[HSE06] Rb3RhCl2F4 (C2/m) (remark: doubtful: the cell and its end members may not have kept one structure): energy of mixing from Rb3RhCl6 and Rb3RhF6 in the P-3m1 structure = 4.348 meV/atom
[r²SCAN] RhRb3ClF5 (Cm) (remark: doubtful: the cell and its end members may not have kept one structure): energy of mixing from Rb3RhCl6 and Rb3RhF6 in the P-3m1 structure = 4.321 meV/atom